Calculated properties

a-HfO₂ with an OH site density of 6.7 sites/nm², reaction O-[C2H6ClSi]* + HfCl4 → O-HfCl3* + [C2H6ClSi]Cl at a full inhibitor layer of dichlorodimethylsilane (bound by SiMe2Cl2 + H* → SiC2H6Cl* + HCl; 3.3 per nm²), less one molecule per cell,, 1.19 nm² cell, gas at 10 Pa / transition-state theory on HSE06-D3(BJ)//r2SCAN+rVV10 (remark: not checked against measurements; an unconfirmed saddle; one patch of a glass that a learned potential made; with estimated vibrations) / log10 of the rate constant of the reaction from the adsorbed state in s⁻¹ (250 °C): -5.5